DFT results

Compound	Symmetry	Case	Method	Mean atomic volume [Å^3/atom]
AgSn2Bi3	Cc	-	DFT (PBEsol)	36.5
ordered Zr1.5Ti0.5N	Amm2	-	vdW-DF	15.7
AlB3P4	Cm	(010) plane strained biaxially by +1.6%	DFT (r2SCAN)	14.1
Sc2TiN3	I4/mmm	-	SevenNet-l3i5 (machine-learned potential)	10.8